An N atom (bonded to 2 C and Ta; one of 5 alike) of intact adsorbed Ta(NMe2)5 on Ru(0001)-(2×2) with 0.25 ML of O in hcp sites (adsorbate coverage of 0.99 per nm²) was studied in r²SCAN ΔSCF on r²SCAN+rVV10 geometries (remark: not checked against measurements), where its initial-state part of the N 1s shift (relative to N bonded to 2 C and Ta in gaseous Ta(NMe2)5, 1.44, 1.45 and 2.03 Å from its heavy neighbours, after adding the adsorbate-free surface's work function) equals 1.95 eV.
An N atom (bonded to 2 C, and to Al of the surface) of intact adsorbed pyridine on bare α-Al2O3(0001) (coverage 0.73 per nm²) was studied in r²SCAN ΔSCF on r²SCAN+rVV10 geometries (remark: not checked against measurements), where its initial-state part of the N 1s shift (relative to N bonded to 2 C in gaseous pyridine) equals 2.36 eV.
An N atom (bonded to H, N and C) of intact adsorbed benzotriazole on bare Si(100) p(2×2) surface with tilted dimers (adsorbate coverage of 0.85 per nm²) was studied in r²SCAN ΔSCF on r²SCAN+rVV10 geometries (remark: not checked against measurements), where its initial-state part of the N 1s shift (relative to N bonded to H, C and N in gaseous benzotriazole) equals 2.22 eV.
An N atom (bonded to 2 H and C, and to Ti of the surface) of intact adsorbed BuNH2 on clean TiN(100) surface (adsorbate coverage of 0.86 per nm²) was studied in r²SCAN ΔSCF on r²SCAN+rVV10 geometries (remark: not checked against measurements), where its initial-state part of the N 1s shift (relative to N bonded to 2 H and C in gaseous BuNH2, after adding the adsorbate-free surface's work function) equals 1.51 eV.
An interstitial Ir atom in wurtzite GaN (charge +1, atom: N with 1 Ir at 1.81 Å and 2 Ga at 1.87 to 1.94 Å, 1.8 Å from the defect) was studied in r²SCAN ΔSCF (remark: such values missed their lab check), where its N 1s BE shift due to initial-state effects, relative to the perfect lattice equals 1.01 eV.
Within r²SCAN ΔSCF on r²SCAN+rVV10 geometries, an N atom (in C6H20HfLaN3O2; bonded to 2 C and Hf; one of 2 alike) of the adsorbed product of the step La-O-H* + Hf(NMe2)4 → La-O-Hf(NMe2)3* + HNMe2 (earlier: LaCp3 binds at O-H and loses Cp as CpH, then H2O replaces the grafted group's Cp with OH, releasing CpH (twice)) on silanol-terminated SiO2 (α-cristobalite, (101) face) with 4.9 single ≡Si–OH sites per nm² (adsorbate coverage of 0.61 per nm²) (remark: not checked against measurements; the product may have lower forms) is found to have an initial-state N 1s binding energy shift (vs. N bound to 2 C and Hf in gaseous TDMAH) of 0.78 eV.
Within r²SCAN ΔSCF on r²SCAN+rVV10 geometries, a surface N atom (bonded to N and 2 Si; 0.1 Å below the adsorbate-free surface's top heavy atom) beside reacted O3 (split into O (on Si) and O2 (on N and Si)) on clean β-Si3N4(0001) surface (adsorbate coverage of 0.67 per nm²) (remark: its lab check passed, but had no case like this; the surface is metastable, as it has a lower form; other products may be lower) is found to have an initial-state part of BE(N 1s) − BE(substrate N 1s) of 2.84 eV.
Within r²SCAN ΔSCF on r²SCAN+rVV10 geometries, an N atom (bonded to 2 C and Si) of intact adsorbed SiH2(NMe2)2 on bare NiSi(010), in the setting Pnma, whose b is the shortest axis (coverage 0.89 per nm²) (remark: not checked against measurements; the thin slab distorts; the surface is metastable, as it has a lower form) is found to have an initial-state part of the N 1s shift (relative to N bonded to 2 C and Si in gaseous SiH2(NMe2)2, after adding the adsorbate-free surface's work function) of 1.78 eV.